Computed values

orthorhombic Mn₂SnS₄ (Cmmm, #65)
functional: HSE06
calculated band gap: 1.6 eV

Ga7NAs6 (R3m), on the lattice of In7NAs6
functional: PBEsol
density of states within about 0.4 eV of the Fermi level: 0.124 states/eV per atom

rhombohedral Au (R3̄m, #166)
functional: optPBE-vdW
density of states within about 0.2 eV of the Fermi level: 0.309 states/eV per atom

tetragonal PtNi₂Pb (I4̄m2, #119)
functional: PBEsol+SOC
calculated band gap: 0.0 eV

triclinic Na₂TlBiI₄Br₂ (P1, #1)
functional: r2SCAN
lattice constant a: 7.812 Å
lattice constant b: 7.898 Å
lattice constant c: 8.561 Å
density: 4.724 g/cm³
mean distance to the nearest neighbour: 3.026 Å

trigonal KLiZnTe₂ (P3m1, #156)
functional: r2SCAN
lowest optical phonon at the zone centre (negative if imaginary): 52.75 cm⁻¹

rhombohedral ScI₃ (R3̄, #148), +3% biaxial strain parallel to (0001)
functional: LDA
remark: without LO-TO splitting
top optical phonon: 253 cm⁻¹

Pb6S2Se3Te (P2/m)
functional: mBEEF
calculated smallest direct gap: 0.711 eV

hexagonal LaPdSi (P6̄m2, #187), uniaxially strained by -2.4% along [11̄00]
functional: PBEsol
density of states within about 0.2 eV of the Fermi level: 0.761 states/eV per atom
mean Fermi velocity: 3.761 10⁵ m/s
energy relative to the unstrained cell: 3.052 meV/atom
uniaxial stress, positive in tension: -1.887 GPa

L12 Mn₃Ge, +2% biaxial strain parallel to (001)
functional: HSE06
remark: doubtful
volume: 17 Å³ per atom

orthorhombic InGa₂AlSb₃As (Amm2, #38)
functional: r2SCAN
density: 5.179 g/cm³
mean distance to the nearest neighbour: 2.591 Å
lattice constant a: 4.347 Å
lattice constant b: 8.659 Å
lattice constant c: 12.29 Å
mean distance from Sb to its 4 nearest neighbours: 2.685 Å

tetragonal TaRu₅Si₄ (P4/mmm, #123), at a pressure of 8 GPa
functional: r2SCAN+SOC
density of states within about 0.2 eV of the Fermi level: 0.333 states/eV per atom

SnCl2 (C2/m)
functional: r2SCAN+rVV10
mean distance from the Cl site to its first shell of neighbours: 2.822 Å

tetragonal Ni₆GaAs (P4/mmm, #123)
functional: r2SCAN
density of states within about 0.2 eV of the Fermi level: 0.677 states/eV per atom

cubic VW (Fd3̄m, #227), +1.5% equibiaxial strain in (111), other strain components zero
functional: r2SCAN
lowest optical phonon at the zone centre (negative if imaginary): 181.9 cm⁻¹

tetragonal Ta₄NbW₅ (P4/mmm, #123)
functional: MS1
volume: 16 Å³ per atom